DFT results

With PBE+D3(BJ), we obtain for β-rhenium tetrachloride (P2/c) (uniaxial strain ε = +2% along [001]) a calculated minimum direct band gap of 0.345 eV.